Meep, on r2SCAN gives Fe2Co2Al7 (space group I4/mmm) an extinction ratio of the wire grid at 193 nm of 20.6 dB and a WGP transmission T (λ = 193 nm) of 38 %.
r2SCAN+rVV10 gives spinel Tm$_2$MgSe$_4$ (remark: 4f moments left out) a net spin moment of 0.00 μ_B/atom.
r2SCAN+U gives NiSnF4 (space group C2/c) a maximum magnetic moment on an individual atom of 1.75 μ_B, a magnetization of 0.00 T and a ferromagnetic stabilization energy relative to the lowest competing magnetic order of -12 meV per magnetic atom.
TASK gives Al$_2$SnO$_4$ (space group Ama2) a computed TASK band gap indirectness (E$_{dir}$ − E$_g$) of 0.02 eV.
r2SCAN+U gives α-vanadia a static ε$_r$ of 16.0. In experiments on V2O5 (Pmmn), the static permittivity is 14.
AMSET without the carriers' screening of phonons (r2SCAN's bands fitted to HSE06's, with spin-orbit coupling) gives CdAlSbTe (space group R3m) a thermoelectric power from AMSET for 10¹⁹ electrons/cm³ at 900 K of -417 uV/K and a 1/τ$_{POP}$ (electrons, pure crystal, 900 K) of 72.2 per ps.
r²SCAN gives the (10$\bar{1}$) surface of Zr$_5$TaC$_6$ (space group C2/m) a surface energy σ of 1.65 J/m2.
r2SCAN's bands fitted to HSE06's (with spin-orbit coupling) gives BaSe$_2$S (space group P2$_1$) (temperature: 900, bands: hse06, carriers: electrons, doping: 19) a HSE06+SOC band gap of the bands used of 2.04 eV.
r²SCAN predicts that the (013) surface of Li2Cd5O5 (space group Amm2) has a surface energy σ of 0.84 J/m2.
r²SCAN gives Hf$_3$SiO$_8$ (space group I$\bar{4}$2m) a net spin moment of 0.00 μ_B/atom.
r²SCAN gives Na$_2$UTeO$_7$ (space group Imma) a formation energy per atom of -2.23 eV atom⁻¹.
strained cells' levels (r2SCAN, without spin-orbit coupling) gives BiSb$_3$Te$_6$ (space group Pm) a conduction-band deformation potential of 4.1 eV.
r2SCAN+U gives KCr(SO4)2 (space group C2/m) a density of 2.91 g/cc and an energy relative to competing phases of -38 meV atom⁻¹.
AMSET without the carriers' screening of phonons (r2SCAN's bands fitted to HSE06's, with spin-orbit coupling) gives In$_2$Te$_2$S (space group Imm2) an AMSET hole drift mobility at T = 600 K of 14 cm² V⁻¹ s⁻¹, a peak thermoelectric power factor (PF) for holes calculated with AMSET at 600 K of 8.1 μW/(cm K²), a Seebeck coefficient calculated with AMSET at 600 K and a hole concentration of 10¹⁹ cm⁻³ of 352 uV/K, a maximum p-type thermoelectric figure of merit at 600 K (assumed κ$_L$) of 0.31, an AMSET hole mobility along the second-best axis at 600 K of 9 cm² V⁻¹ s⁻¹ and a Fröhlich scattering rate for holes in the pristine material at 600 K of 181.5 per ps.
GGA-PBEsol predicts that the (211) surface of Nb$_5$Ga$_3$ (space group I4/mcm) has a workfunction of 3.80 eV.
r²SCAN gives the (001) surface of La2IrAu (space group P21/m) a surface energy σ of 0.89 J/m2.